rhombohedral ZnSn(BO3)2 [R-3, No. 148] by HSE → computed least direct gap 5.53 eV
trigonal K2Hg6Sn [P-3m1, No. 164] by r²SCAN → mean surface energy of the equilibrium shape 0.29 J/m², share of the equilibrium shape on its main form of face 41 %, flatness of the equilibrium shape 1, elongation of the equilibrium shape 1.14, sphericity of the equilibrium shape 0.95, formation energy of a 5 nm particle -0.164 eV per atom
(2 1 0)-oriented D03 Fe3Co surface [Fm-3m, No. 225] by r²SCAN → surface energy 2.75 J/m²
tetragonal CdBe4Te5 [I-4m2, No. 119] by derived from HSE06, and from the study of doping limits (r2SCAN+rVV10, against HSE06's band edges) → span between the two doping limits 2.33 eV
orthorhombic Fe5Ir3 [Cmmm, No. 65] by r²SCAN → shear modulus 115 GPa, Young's modulus 296 GPa
Zr2I3Cl3 [Amm2] by r2SCAN+rVV10 → energy of formation -1.59 eV per atom
orthorhombic Y2TiN [Immm, No. 71] by r2SCAN+rVV10 → density 4.77 g/cm³, energy above competing phases 99 meV/atom, cohesive energy 5.57 eV/atom, states at Fermi level 0.58 per eV per atom
aragonite (CaCO3) by HSE → least vertical distance from the electrons' band to the next, near its edge, in HSE06, up to 5 eV 0.65 eV
(1 0 1)-oriented orthorhombic CaMgGe surface [Pnma, No. 62] by r²SCAN (remark: on (101), N next to Ca, H to Ca and Ge) → barrier to splitting adsorbed NH3 in r2SCAN 0.73 eV, transition-state energy for splitting NH3 in r2SCAN -0.165 eV
orthorhombic Mn2Co3Ga [Cmmm, No. 65] by r²SCAN → bulk modulus 165 GPa
orthorhombic WIr2Zn [Pmm2, No. 25] by r²SCAN → shear modulus 81 GPa, Young's modulus 221 GPa
Ta3AlN [Cmcm], (131) surface by r²SCAN → surface energy 2.26 J/m²
tetragonal Nb5Te2 [I4/mmm, No. 139] by r2SCAN+rVV10 → shear modulus 24 GPa, Young's modulus 66 GPa
(0 1 0)-oriented orthorhombic Y2IrGa3 surface [Pmc21, No. 26] by r2SCAN+rVV10 → surface energy 1.56 J/m²
monoclinic Sr3Al2O6 [P21/c, No. 14] by HSE → computed least direct gap 4.49 eV [measured: Sr3Al2O6 (Pa-3): band gap 6.3 eV]
(0001)-oriented trigonal Mg2TiIr3 surface [P-3m1, No. 164] by r²SCAN → surface energy 2.16 J/m²
(2 1 1)-oriented tetragonal Nb4FeP surface [I422, No. 97] by r²SCAN → surface energy 2.40 J/m²
tetragonal Tb2Mg [I4/mmm, No. 139] by r2SCAN+rVV10 → elongation of the equilibrium shape 1, flatness of the equilibrium shape 1.03, share of the equilibrium shape on its main form of face 38 %, mean surface energy of the equilibrium shape 1.10 J/m², formation energy of a 5 nm particle 0.189 eV per atom, sphericity of the equilibrium shape 0.95
Sr4CdO5 [I4/m] by r²SCAN → volume 16.3 Å³ per atom
orthorhombic YAlO3 by PBEsol ΔSCF → Stokes shift of Ce³⁺ 0.50 eV
(0 2 3)-oriented triclinic Ti4Nb3Mo2 surface [P-1, No. 2] by r²SCAN → surface energy 2.29 J/m²
Y3Pt5 [P-62m] by r²SCAN → bulk modulus 138 GPa
Y3Mg2Os [P4/mmm] by r²SCAN → net moment 0.00 μB per atom
(1 0 1)-oriented tetragonal Zr3As surface [P42/n, No. 86] by r2SCAN+rVV10 → work function 3.62 eV
orthorhombic LaYO3 by HSE → static permittivity 39.9 [measured: LaYO3 (Pnma): static permittivity 29 (film, La2O3 and Y2O3 combined 1:1)]
Cu21Ag19 [P1] by RPBE (remark: on (001)) → double layer's capacitance in RPBE 18.4 μF/cm², potential of zero charge in RPBE -0.36 V
monoclinic TlHfF5 [P21/c, No. 14] by HSE → computed least direct gap 5.98 eV
monoclinic CuCdAlS3 [Cm, No. 8] by HSE → computed band gap 1.93 eV
monoclinic Ge2AsTe6 [C2/c, No. 15] by r2SCAN+rVV10 → density 6.40 g/cm³, energy above competing phases 96 meV/atom, cohesive energy 2.85 eV/atom, states at Fermi level 0.42 per eV per atom
TaGa3 [I4/mmm] by r²SCAN → energy of formation -0.20 eV per atom
Ag2HgI2 [C2/m] by optB86b-vdW → net moment 0.00 μB per atom
gamma-Mo4O11 [Pnma, No. 62] by HSE → largest atomic moment 0.15 μB, magnetisation 0.02 T